| Formula | Theory | Remark | Reaction energy (each species adsorbed separately) [eV] |
|---|---|---|---|
| CF₃C(O)CC(CF₃)O* → CF₂C(O)CC(CF₃)O* + F*, Al/Cu-terminated η2-CuAl(001), axes b < c < a | r2SCAN+rVV10//rev-vdW-DF2 | not checked against measurements | -1.93 |